We ran r2SCAN+rVV10 on MeOH adsorbed on Mo(110), with half a layer of O in threefold hollows (2×1) (coverage 0.89 × 10¹⁴ cm⁻², molecular state) and found that its net atoms-in-molecules (Bader) charge on the adsorbate is 0.06 e and its work function shift upon adsorption is -0.90 eV.

We ran rev-vdW-DF2 on Ru(101̄1) with adsorbed RuO₃(OH) (remark: a bond is so stretched that an adsorbate may be little more than its pieces) and found that its net QTAIM charge on the adsorbate is -2.01 e, its adsorption-induced work function change at a coverage of one adsorbate per 0.93 nm² is -0.07 eV and its top harmonic vibrational frequency of the adsorbed species is 3566 cm-1.